Simulation summary

We ran r2SCAN+rVV10 on the band of the O-H stretch of weakly hydrogen-bonded OH bonded to Si (4 modes per cell) at the reacting site after the step O-H* + MoOCl4 → O-MoOCl3* + HCl on OH-terminated α-cristobalite SiO2(101) with 4.9 single Si-OH groups per nm² (1.6 nm² supercell) (remark: such values missed their lab check in r2SCAN+rVV10; the product may have lower forms) and found that its intensity-weighted band centre (harmonic) is 3749 cm^-1 and its harmonic wavenumber after deuteration (H → D) is 2731 cm^-1. We ran rev-vdW-DF2 on the band of the antisymmetric C-H stretch of CH3 bonded to Pt (4 modes per cell) at the reacting site after the step Pt(MeCp)Me3 → Pt(MeCp)Me2* + Me* on clean Ir(111) (1.0 nm² supercell) (remark: such values missed their lab check in r2SCAN+rVV10; other bonds also changed, which the equation doesn't show; the product may have lower forms) and found that its intensity-weighted band centre (harmonic) is 3024 cm^-1.